DFT results

According to r²SCAN+rVV10, a 4-atom Ir cluster on β-Si3N4(10-10) with 4.5 NH2 and 4.5 NH per nm² (lowest form found, unreacted with the surface) (remark: this method missed its lab check; an atom lies within the surface; may include a change of the surface itself; a lower flat form between the capping groups may have been missed; rests on an intact structure that is metastable against reacting with the surface) has an energy to detach one atom as an isolated adatom of 2.86 eV.
At the HSE06 hybrid DFT level, C on Ge's site next to interstitial O in diamond-cubic Ge (Fd-3m) (in its lowest form at each charge) shows a relaxation volume (charge 0) of -15.2 Å³, a slope of the formation energy with tensile biaxial strain in the (001) plane (charge 0, minimum over orientations) of 71 meV/%, a slope of the formation energy with tensile biaxial strain in the (001) plane (charge 0, maximum over orientations) of 98 meV/%, a slope of the formation energy with tensile strain under uniaxial stress along [110] (charge 0, minimum over orientations) of -5 meV/% and a slope of the formation energy with tensile strain under uniaxial stress along [110] (charge 0, maximum over orientations) of 84 meV/%.
At the optB88-vdW//r²SCAN+rVV10 level, the reaction HfCp(NMe2)3 → Hf(C5H5)(NMe2)2* + NMe2* (HfCp(NMe2)3 = (cyclopentadienyl)tris(dimethylamido)hafnium) on amorphous MoO3 with 4.1 OH per nm² (a model of molybdenum's native oxide) (1.46 nm² cell) (remark: not checked against measurements; one patch of a glass that a learned potential made) shows a reaction energy (from the separated reactants to the adsorbed products, with the surface annealed) of -2.04 eV.
At the ωB97X-D3(BJ) level, the gas-phase reaction Ru(EtCp)(dmpd) + Si(OH)4 → Ru(OSi(OH)3)(dmpd) + EtCpH (second reactant: a molecular model of a silanol, in a model with no Si-H; surface modeled: silica; EtCpH: 1-ethylcyclopentadiene, dmpd: 2,4-dimethylpentadienyl) (remark: the new group bends back onto the metal, which a surface may not allow) shows a reaction entropy at 298 K and 1 bar of 22.4 J/(mol K) and a zero-point contribution to the reaction enthalpy of -1.3 kJ/mol.
According to non-spin-polarized r²SCAN+rVV10//rev-vdW-DF2 in VASP, *CH<sub>3</sub>C(O)NCH + *O → *CH<sub>3</sub>C(O)NC + *OH on Rh(111) (remark: the same calculation in rev-vdW-DF2 missed its lab check; these minima needn't be the lowest) has a forward barrier from the local minimum just before the transition state of 1.200 eV and a reverse barrier from the local minimum just after the transition state of 1.412 eV.
According to DFT (PBEsol), wurtzite GaN with Zn on 8.33% of the cation sites and Si on 8.33% of the cation sites ((0001) film at 0% biaxial strain, one quasi-random Ga40Zn4Si4N48 cell, single domain) (remark: the same calculation in r2SCAN+rVV10 missed its lab check) has a piezoelectric constant d33,f of a clamped film (along its normal) of 1.91 pm/V.
At the LAK on r²SCAN geometries level, an O atom (bonded to 2 In and 1 Zn; to 2 In and 2 Zn without the defect; 1.45 Å from the defect) at an O vacancy holding two H (charge +2; as one H on metal and a hydroxyl; the missing O was bonded to 1 In and 3 Zn; nearest metals Zn at 1.8 Å, In at 2.0 Å, Zn at 2.4 Å, Zn at 2.4 Å and In at 3.6 Å) in In-Ga-Zn oxide (amorphous, 5:1:6 metal atomic ratio) (remark: such values missed their lab check; a learned potential made the glass; includes a lasting rearrangement of the glass) shows a quadrupole coupling C_Q of ¹⁷O of 2.41 MHz.
At the r2SCAN meta-GGA level, Pd<sub>i</sub> migration in wurtzite gallium nitride (No. 186) (path: the lowest for long-range travel within one plane, charge +2) (remark: a change of spin could lower the barrier; a rival form or path lies close; not checked against measurements) shows a migration volume (positive if pressure raises the barrier) of 3.3 Å³.
At the rev-vdW-DF2 level, Ti(CH3CH(CH3)O) adsorbed on Al-terminated γ-TiAl(110) shows a shortest bond from adsorbate Ti to surface Ti of 2.48 Å, a shortest bond from adsorbate Ti to surface Al of 2.73 Å, a shortest bond from adsorbate O to surface Al of 1.91 Å, a C-C bond length within the adsorbate of 1.52 Å, a Ti-O bond length within the adsorbate of 1.99 Å and a C-O bond length within the adsorbate of 1.45 Å.
According to DFT (PBEsol), randomly placed Al vacancies in Mo3Al (Pm-3n) (12.0 per 100 lattice sites, or 48% of the Al sites) has a root-mean-square displacement of the atoms from their lattice sites of 0.11 Å and a largest principal strain against the perfect crystal at equal volume (in any cell, uncertain by up to 2 points) of 1.2 %.
At the DFT (PBEsol) level, a vacant Al site in Ni-Al compound Ni<sub>5</sub>Al<sub>3</sub> (No. 65) (with b the longer of the a and b axes) (remark: the same calculation in r2SCAN missed its lab check on diffusion in compounds) shows an effective formation energy (stoichiometric crystal at 300 °C) of 1.52 eV.
At the transition-state theory on HSE06-D3(BJ)//r²SCAN+rVV10 level, the reaction Cl* + BuSH → SBu* + HCl (BuSH = butanethiol) on Cl-covered m-HfO<sub>2</sub>(-111) (terminal: 2.3 nm⁻², bridging: 6.9 nm⁻²) (1.31 nm² supercell, gas pressure 10 Pa) (remark: not checked against measurements; includes the strain of a crowded layer) shows a Arrhenius activation energy of desorption of the gaseous product (250 °C) of 0.32 eV and a log10 of the rate constant of desorption of the gaseous product in s⁻¹ (250 °C) of 11.6.